Computed values

At the r²SCANh level, Cs2(PF6)I (space group P312) shows a magnetic moment per atom of 0.0 μB per atom. According to r²SCAN+U, Ba2CoO4 (space group C2/m) has a calculated Eg of 1.8 eV. According to PBEsol, K2LiCoH6 (space group Fm-3m) has a ΔHf of -0.3 eV/atom. According to r2SCAN, BaZn2Sn2 (space group P4/nmm) has a magnetic moment per atom of 0.0 μB per atom.